{"compound": "KScSe₂", "space_group": "R3m, #160", "system": "(112̄0) face, 5.9-Å-thick slab", "method": "HSE12s", "EA [eV]": 2.4}